Relaxed structures from a DFT study of Hf on Al's site next to a vacancy of Al in Al2O3 (C2/m); on the Al site with 4 O at a mean 1.77 Å and the Al site with 4 O at a mean 1.77 Å

They can include metastable forms, forms that only their symmetry keeps from distorting, and reference structures, such as a clean host or a free molecule. Many lattices were held, and may come from another functional. Learned potentials proposed many of the starting structures, and made any amorphous part.

A supercell with the defect (74 Al, 1 Hf and 114 O atoms, net moment 2 μB), relaxed in HSE06:
189
Lattice="1.3533 11.64 -5.4554 -10.4556 5.82 -5.4297 3.1978 7.275 10.8979" pbc="T T T"
Al -8.418 14.55 -9.269
Al -8.436 17.47 -9.254
O -8.067 11.634 -7.551
O -8.027 14.552 -7.559
O -8.037 17.469 -7.55
Al -5.26 13.06 -7.051
Al -5.22 15.991 -7.072
O -4.303 14.521 -6.784
O -4.205 11.655 -6.694
Al -2.452 14.543 -6.455
Al -8.383 10.207 -6.378
Al -8.356 13.095 -6.431
Al -8.34 16.01 -6.424
O -6.6 10.095 -5.775
O -0.553 11.664 -5.8
O -6.531 13.071 -5.813
O -6.51 16.003 -5.815
O -6.51 18.918 -5.805
O -8.525 11.65 -5.056
O -2.564 13.103 -5.076
O -8.501 14.551 -5.061
O -2.598 16.002 -5.106
O -8.582 8.734 -5.048
O -2.506 10.215 -5.048
Al -6.671 5.852 -4.489
Al -6.675 11.594 -4.487
Al -6.723 8.726 -4.397
Al -0.725 10.192 -4.414
Al -0.747 13.103 -4.447
Al -6.668 14.536 -4.446
Al -6.662 17.459 -4.445
Al -6.661 20.37 -4.439
O -4.796 11.635 -4.277
O -4.845 8.726 -4.116
O 1.105 10.186 -4.112
O 1.077 13.098 -4.112
O -4.824 14.542 -4.149
O -4.819 17.462 -4.143
Al -3.882 7.285 -3.91
Al -3.881 10.166 -3.904
Al -3.883 13.092 -3.864
Al -3.895 16.002 -3.867
O -6.944 4.37 -3.331
O -6.98 7.254 -3.287
O -1.033 8.729 -3.301
O -6.981 10.194 -3.284
O -1.036 11.656 -3.298
O -6.95 13.066 -3.329
O -1.054 14.563 -3.33
O -6.971 15.997 -3.319
O -6.951 18.91 -3.311
O -6.95 21.826 -3.307
O -3.509 4.361 -2.152
O -3.509 7.263 -2.178
O -3.508 10.195 -2.171
O -3.505 13.08 -2.156
O -3.484 15.995 -2.17
O -3.482 18.913 -2.143
Al -0.657 5.82 -1.606
Al -6.567 7.265 -1.589
Al -0.656 8.738 -1.597
Al -6.568 10.184 -1.586
Al -0.658 11.649 -1.59
Al -6.578 13.083 -1.617
Al -0.644 14.557 -1.631
Al -6.577 15.998 -1.612
Al -0.651 17.48 -1.644
Al -6.547 18.913 -1.608
Al -6.545 21.818 -1.603
O 0.263 4.356 -1.322
O -5.634 5.806 -1.331
O 0.267 7.279 -1.309
O -5.638 8.725 -1.31
O 0.277 10.191 -1.306
O -5.631 11.639 -1.324
O 0.274 13.105 -1.295
O -5.647 14.539 -1.342
O 0.269 16.022 -1.332
O -5.632 17.448 -1.338
O -5.613 20.364 -1.315
Al -3.794 5.823 -1.021
Al -3.795 8.73 -1.037
Al -3.789 11.637 -1.004
Al 2.114 13.106 -0.985
Al -3.81 14.545 -1.032
Al -3.799 17.449 -1.03
Al -3.776 20.361 -0.991
O -1.963 2.922 -0.375
O -1.968 5.827 -0.385
O -1.97 8.738 -0.382
O -1.962 11.647 -0.364
O -7.865 13.097 -0.361
O -1.955 14.551 -0.416
O -1.952 17.455 -0.415
O -7.867 10.191 -0.348
O -3.949 7.28 0.346
O -3.97 15.999 0.282
O -3.944 10.198 0.36
O 1.954 11.649 0.376
O -3.948 13.107 0.36
O 1.957 14.55 0.379
O -3.941 18.901 0.367
O -3.934 21.82 0.378
Al -2.079 16.004 0.837
Al -2.126 4.379 0.98
Al -2.125 7.297 0.983
Al -2.121 10.215 0.992
Al -8.013 11.642 1.012
Al -2.141 13.16 1.036
Al -2.135 18.853 1.037
O -0.295 4.393 1.33
O -0.285 7.296 1.325
O -6.168 8.733 1.327
O -0.28 10.205 1.329
O -6.167 11.64 1.325
O -6.166 14.549 1.322
O -0.249 16.004 1.312
O -6.153 17.447 1.333
O -6.145 20.365 1.347
O -0.297 13.117 1.388
O -0.295 18.891 1.382
Al 0.619 2.93 1.633
Al 0.647 5.84 1.623
Al -5.235 7.276 1.603
Al 0.656 8.748 1.612
Al -5.233 10.185 1.615
Al 0.659 11.658 1.62
Al -5.234 13.094 1.621
Al -5.221 15.995 1.567
Al 0.673 17.45 1.649
Al -5.222 18.903 1.632
Al 0.673 14.558 1.651
O -2.43 5.84 2.113
O -2.429 8.753 2.127
O -2.429 11.688 2.141
O -2.473 14.665 2.071
O -2.472 17.347 2.07
O -2.422 20.329 2.142
O 1.048 2.924 3.332
O 1.051 5.835 3.327
O 1.056 8.745 3.32
O -4.829 10.184 3.325
O 1.077 11.655 3.325
O -4.869 13.097 3.335
O 1.199 14.523 3.321
O -4.814 16.002 3.31
O 1.198 17.488 3.32
O 1.072 20.356 3.32
Hf -2.558 16.006 3.645
Al -2.027 8.754 3.839
Al -2.059 11.68 3.843
O -1.091 7.298 4.138
O -1.102 10.22 4.122
O -6.979 11.636 4.146
O -6.99 14.557 4.138
O -1.002 13.083 4.202
O -0.818 16.005 4.225
Al 0.753 4.378 4.472
Al 0.753 7.286 4.463
Al 0.749 10.199 4.457
Al -5.149 11.636 4.461
Al 0.863 13.116 4.487
Al -5.181 14.523 4.515
Al 0.887 16.004 4.455
Al 0.859 18.893 4.486
O -3.31 8.731 5.094
O 2.597 10.175 5.075
O -3.327 11.663 5.082
O 2.649 13.068 5.096
O -3.4 14.639 5.121
O 2.654 16.001 5.105
O 0.601 5.83 5.83
O 0.595 8.726 5.82
O 0.636 11.627 5.825
O -5.318 13.086 5.838
O 0.693 14.516 5.848
Al 2.445 8.728 6.432
Al 2.464 11.628 6.45
Al -3.462 10.169 6.452
Al 2.478 14.544 6.478
O -1.595 13.086 6.623
O -1.623 10.169 6.769
Al -0.684 11.626 7.036
Al -0.695 8.712 7.069
O 2.155 7.281 7.57
O 2.14 10.176 7.574
O 2.171 13.078 7.587
Al 2.551 7.271 9.276
Al 2.522 10.182 9.283

A supercell with the defect (74 Al, 1 Hf and 114 O atoms), relaxed in HSE06:
189
Lattice="1.3533 11.64 -5.4554 -10.4556 5.82 -5.4297 3.1978 7.275 10.8979" pbc="T T T"
Al -8.451 14.577 -9.284
Al -8.451 17.455 -9.272
O -8.004 11.801 -7.671
O -8.056 14.604 -7.576
O -8.04 17.475 -7.566
Al -5.204 12.947 -7.058
Al -5.2 15.936 -7.054
O -4.287 14.458 -6.775
Hf -8.19 10.179 -6.539
Al -8.337 13.196 -6.426
Al -2.449 14.511 -6.448
Al -8.344 16.037 -6.432
O -0.563 11.644 -5.807
O -6.521 13.089 -5.822
O -6.501 15.996 -5.812
O -6.508 18.915 -5.807
O -6.393 10.177 -5.615
Al -4.47 10.177 -5.328
O -2.601 10.186 -5.169
O -2.57 13.077 -5.082
O -8.495 14.571 -5.072
O -2.59 15.993 -5.086
O -8.493 8.652 -5.036
O -8.5 11.709 -5.037
Al -6.633 14.533 -4.456
Al -6.66 17.448 -4.451
Al -6.621 5.805 -4.44
Al -0.839 10.191 -4.423
Al -0.761 13.095 -4.445
Al -6.673 20.365 -4.439
Al -6.667 8.701 -4.346
Al -6.676 11.642 -4.347
O -4.847 8.754 -4.211
O -4.857 11.588 -4.209
O 1.053 10.198 -4.128
O 1.077 13.092 -4.133
O -4.804 14.479 -4.126
O -4.823 17.429 -4.132
Al -3.898 15.953 -3.863
Al -3.874 7.357 -3.839
Al -3.874 12.973 -3.844
O -6.936 4.349 -3.307
O -6.959 7.238 -3.28
O -1.073 8.725 -3.308
O -1.076 11.652 -3.307
O -6.979 13.104 -3.283
O -1.05 14.558 -3.313
O -6.961 15.99 -3.323
O -6.965 18.902 -3.318
O -6.945 21.813 -3.299
O -7.069 10.172 -3.236
O -3.496 15.984 -2.165
O -3.494 18.915 -2.158
O -3.484 4.337 -2.124
O -3.498 7.265 -2.117
O -3.503 13.07 -2.126
O -3.407 10.176 -2.019
Al -0.707 5.84 -1.622
Al -6.556 7.237 -1.58
Al -0.662 8.737 -1.612
Al -6.565 10.168 -1.573
Al -0.669 11.647 -1.609
Al -6.561 13.086 -1.585
Al -0.669 14.554 -1.604
Al -6.579 15.997 -1.617
Al -0.635 17.475 -1.583
Al -6.582 18.907 -1.612
Al -6.556 21.815 -1.591
O 0.207 4.36 -1.358
O -5.633 5.774 -1.299
O 0.27 7.273 -1.325
O -5.618 8.714 -1.32
O 0.265 10.193 -1.314
O -5.619 11.622 -1.319
O 0.265 13.098 -1.316
O -5.639 14.547 -1.316
O 0.274 15.999 -1.302
O -5.643 17.452 -1.318
O -5.633 20.353 -1.323
Al -3.784 17.45 -1.052
Al -3.796 5.789 -1.002
Al 2.105 13.094 -0.991
Al -3.794 14.544 -1.031
Al -3.792 20.358 -1.009
Al -3.804 8.672 -0.94
Al -3.805 11.68 -0.932
O -1.96 2.905 -0.354
O -1.968 5.827 -0.358
O -1.966 8.745 -0.373
O -1.969 11.628 -0.37
O -7.871 13.091 -0.361
O -1.977 14.543 -0.378
O -1.992 17.459 -0.447
O -7.865 10.181 -0.343
O -3.963 15.997 0.312
O -3.959 18.922 0.317
O -3.946 7.266 0.387
O -3.946 10.184 0.417
O 1.958 11.651 0.362
O -3.949 13.096 0.382
O 1.954 14.573 0.361
O -3.947 21.826 0.379
Al -2.115 4.364 1.004
Al -2.113 7.28 1.023
Al -2.112 10.211 1.015
Al -2.102 13.142 1.032
Al -2.152 16.011 0.955
Al -2.147 18.923 0.956
Al -7.991 11.63 1.074
O -0.251 4.371 1.304
O -0.269 7.311 1.32
O -6.179 8.716 1.316
O -0.267 10.233 1.319
O -6.163 11.624 1.329
O -0.26 13.173 1.323
O -6.192 14.511 1.298
O -6.191 20.401 1.307
O -0.376 16.054 1.414
O -6.15 17.459 1.375
O -0.371 18.879 1.415
Al -5.254 15.957 1.519
Al -5.25 18.96 1.522
Al 0.649 2.9 1.617
Al 0.642 5.847 1.62
Al -5.26 7.252 1.607
Al 0.663 8.776 1.599
Al -5.244 10.164 1.637
Al 0.657 11.706 1.61
Al -5.235 13.077 1.633
Al 0.658 14.681 1.616
O -2.374 5.823 2.148
O -2.405 8.747 2.138
O -2.402 11.676 2.14
O -2.467 14.577 2.144
O -2.375 17.466 2.054
O -2.459 20.357 2.143
Al -0.607 17.467 2.594
O -4.803 15.837 3.224
O 1.057 2.895 3.316
O 1.041 5.837 3.327
O 1.063 8.776 3.305
O -4.835 10.167 3.335
O 1.055 11.677 3.319
O -4.849 13.038 3.337
O 1.115 14.569 3.312
O 1.06 17.462 3.297
O 1.12 20.357 3.312
Al -2.009 14.703 3.842
Al -2.021 8.771 3.85
Al -2.005 11.717 3.851
O -1.086 7.316 4.148
O -1.09 10.234 4.126
O -6.972 11.625 4.147
O -1.09 13.195 4.121
O -6.976 14.551 4.138
O -1.004 16.155 4.124
O -1.002 18.769 4.125
Al 0.751 4.323 4.431
Al 0.743 7.345 4.423
Al 0.872 16.025 4.437
Al 0.875 18.9 4.438
Al 0.746 10.226 4.456
Al -5.132 11.6 4.488
Al 0.748 13.138 4.451
Al -5.134 14.445 4.486
O -3.322 8.737 5.082
O 2.593 10.192 5.071
O -3.295 11.645 5.099
O 2.603 13.087 5.084
O -3.317 14.55 5.083
O 2.627 16.004 5.091
O 0.723 5.827 5.684
O 0.599 8.714 5.809
O 0.6 11.643 5.813
O -5.296 13.072 5.844
O 0.626 14.562 5.812
Al 2.42 8.715 6.433
Al 2.428 11.644 6.432
Al 2.43 14.562 6.44
Al -3.447 10.158 6.479
O -1.602 10.135 6.783
O -1.588 13.115 6.788
Al -0.697 8.621 7.069
Al -0.696 11.621 7.064
O 2.16 7.27 7.584
O 2.14 10.177 7.557
O 2.134 13.098 7.568
Al 2.556 7.261 9.292
Al 2.485 10.155 9.271
